{"formula": "monoclinic GaAl4N5(1 0 0) surface", "sg": "#12", "case": "12.6 Å film", "xc": "PBE", "work function [eV]": 5.09}
{"formula": "monoclinic SrHf5", "sg": "#10", "xc": "r²SCAN", "shortest distance between two atoms [Å]": 2.960}
{"formula": "W3Se4S2", "case": "2D form", "xc": "optB88-vdW", "ionization potential [eV]": 5.34}
{"formula": "PbO-type iron telluride", "xc": "PBE+D3(BJ)", "density of states within about 0.2 eV of the Fermi level [states/eV per atom]": 0.639, "mean Fermi velocity [10⁵ m/s]": 3.269, "spin polarisation near the Fermi level [%]": 19.79, "largest spin moment on one atom [μB]": 2.039, "experimental value": "ordered moment 2.3 μB (for Fe, approximate)"}
{"formula": "TiSi2-type RuAl2", "case": "Co on the Ru site (CoRu), 1 in 8", "xc": "PBE", "net spin moment of the cell [μB]": 0.927, "largest spin moment on one atom [μB]": 0.533}
{"formula": "tetragonal GdYN2(1 1 0) surface", "sg": "#123", "case": "4.9 Å film", "xc": "PBEsol", "work function [eV]": 2.54}
{"formula": "FeB-type titanium monosilicide", "sg": "#62", "case": "Ge on the Si site (GeSi), 6.25% Ge", "xc": "PBE", "density of states within about 0.4 eV of the Fermi level [states/eV per atom]": 0.404}
{"formula": "tetragonal dinickel boride(1 0 0) surface", "sg": "#140", "case": "4.9 Å film", "xc": "r²SCAN", "computed band gap [eV]": 0.00, "experimental value": "bulk Ni2B (I4/mcm): band gap 0 eV (metallic, no gap)"}